Al3FO6Si in No. 160 by r2SCAN -> incompressibility 148 GPa
Na4Se4Si in No. 137 by r2SCAN+rVV10 -> incompressibility 19 GPa
Bi2Ti in No. 70 by r2SCAN -> incompressibility 79 GPa
F6NaTlZn2 in No. 123 by r2SCAN+rVV10 -> incompressibility 89 GPa
CaHfO2(OH)2 in P21212 by r2SCAN+rVV10 -> incompressibility 118 GPa
magnesium hexafluorostannate in No. 148 by r2SCAN+rVV10 -> incompressibility 30 GPa
AgAr2BiF6 in No. 225 by r2SCAN -> incompressibility 34 GPa
wurtz-stannite Cu2MgS4Si by PBE -> incompressibility 73 GPa
C2Na2Pd in No. 164 by r2SCAN -> incompressibility 49 GPa
Eu2Pd2RhSi3 in No. 38 by r2SCAN -> incompressibility 104 GPa
Al3GdNi2 in No. 191 by r2SCAN -> incompressibility 121 GPa
O42Pb25 in No. 8, without spin polarization by r2SCAN+rVV10 -> incompressibility 25 GPa